Simulation summary

WMoO6 (space group P21/m) by HSE06 hybrid DFT => calculated band gap 2.28 eV
Sc8InGaAl2N12 (space group P-1), -3% biaxial strain in the (001) plane by r2SCAN meta-GGA => V/N 10.3 Å³ per atom